At the r2SCAN level, FeSrIO$_{6}$ in P312 shows a sizes of spin moments (with spin-orbit coupling, Fe) of 3.92 μB. At the r2SCAN level, Pt$_{2}$FeV in Pmmn shows a sizes of spin moments (with spin-orbit coupling, V) of 1.55 μB, a sizes of spin moments (with spin-orbit coupling, Fe) of 3.16 μB, a sizes of spin moments (with spin-orbit coupling, Pt) of 0.17 μB and a net spin moment (with spin-orbit coupling) of 1.61 μB per formula unit. According to r2SCAN+rVV10, Ce$_{6}$SbS$_{12}$ in R$\bar{3}$ has a sizes of spin moments (with spin-orbit coupling, Ce) of 0.70 μB. According to r2SCAN, ZrULa$_{2}$N$_{4}$ in P2/m has a sizes of spin moments (with spin-orbit coupling, U) of 0.71 μB. At the r2SCAN+U+rVV10 level, VFrCl$_{3}$ in P6$_{3}$/mmc shows a sizes of spin moments (with spin-orbit coupling, V) of 2.44 μB. At the r2SCAN level, Au$_{8}$V in I4/mmm shows a sizes of spin moments (with spin-orbit coupling, V) of 2.49 μB. According to r2SCAN, CoTaTi$_{4}$ in Cmmm has a sizes of spin moments (with spin-orbit coupling, Ta) of 0.20 μB, a sizes of spin moments (with spin-orbit coupling, Co) of 1.46 μB and a net spin moment (with spin-orbit coupling) of 1.24 μB per formula unit. According to r2SCAN, AuCuF$_{4}$ in P$\bar{1}$ has a sizes of spin moments (with spin-orbit coupling, Cu) of 0.70 μB and a sizes of spin moments (with spin-orbit coupling, Au) of 0.48 μB.